Simulation summary

MACE-MPA-0 (machine-learned potential) run on In4AlP4Sb (R3m) finished: ΔH_f = -0.22 eV/atom
DFT (LDA) run on Ru3ZnSi2 (P4/mmm), external pressure of 9 GPa finished: average DOS within approximately ±0.2 eV of the Fermi level = 0.610 states/eV per atom
DFT-r2SCAN run on Co2Sn3 (P63/mmc) finished: crystallographic density D_x = 8.588 g/cm^3, average nearest-neighbour interatomic distance = 2.551 Å, unit-cell edge length a = 4.093 Å, c-axis length = 12.64 Å, average of the 8 shortest interatomic distances from the Co site = 2.627 Å
AM05 run on BaHfPb2O6 (F-43m) finished: effective mass of electrons = 0.36 m0
DFT-r2SCAN run on CuZnAs (P63mc) finished: compression modulus = 81 GPa
PET-MAD-S 1.6 (machine-learned potential) run on Cd3AlGa2Bi3Te3 (Cm), Cm ordering, 56% unlike pairs finished: ΔH_f = -0.29 eV/atom
DFT-HSE06 run on Sr2Sc2O5 (P4/mmm), -3% strain applied along the [100] axis finished: effective mass of electrons = 0.74 m0
DFT-PBEsol run on Mo2NiCo (P4/mmm) (remark: doubtful) finished: lowest ω_opt(Γ) (< 0 if imaginary) = 147.6 cm-1
DFT-r2SCAN run on Ag6SbPSe6 (R3), with the lattice vectors of Ag6SbPS6 finished: calculated band gap E_g = 0.41 eV
SCAN+rVV10 run on GaVO4 (P2/c) finished: average volume per atom = 9.6 Å3/atom
DFT-HSE06 run on MoSiGe (P3212), biaxially strained by +1.5% in the (11-20) plane finished: calculated band gap E_g = 0.52 eV
DFT-r2SCAN run on Ca2Ni2O5 (P4/mmm) finished: ΔH_f = -1.94 eV/atom
DFT-r2SCAN run on FeGe2 (P4/mmm), spins ferromagnetic finished: total magnetic moment per atom = 0.59 Bohr magnetons per atom
PET-OMat-S (machine-learned potential) run on Ti6In2N (P4/mmm) finished: lowest ω_opt(Γ) (< 0 if imaginary) = 109.2 cm-1
DFT-r2SCAN run on YRu4Si6 (I-42m), -4.5% strain applied along the [110] axis finished: average transverse strain = 1.435 %
DFT-r2SCAN run on FePd8Cu2 (C2/m), +2% biaxial strain in the (001) plane finished: average volume per atom = 14.5 Å3/atom
DFT-HSE06 run on Pb4Sb6S13 (P1) finished: calculated band gap E_g = 1.60 eV
DFT-HSE06 run on LaVO3 (Imma) finished: total magnetic moment per atom = 0.00 Bohr magnetons per atom
GLLB-SC run on Rb2InGaAs2O (Cm), external pressure of 4 GPa finished: effective mass of electrons = 0.31 m0
DFT-HSE06 run on LiNbO3-type ZnTiO3 (R3c), +2.4% uniaxial strain along [0001] finished: average volume per atom = 10.4 Å3/atom
vdW-DF-cx run on SrWF6 (Fm-3m), starting from the I4/m structure finished: average volume per atom = 21.0 Å3/atom
PET-OMat-S (machine-learned potential) run on MnPd10 (C2/m) finished: lowest ω_opt(Γ) (< 0 if imaginary) = 86.26 cm-1
DFT (LDA) run on Sc6Zn7 (R-3m) finished: average DOS within approximately ±0.4 eV of the Fermi level = 1.122 states/eV per atom
PBEsol+D3(BJ) run on Rb4Mg2SnSi (Amm2) finished: average volume per atom = 36.9 Å3/atom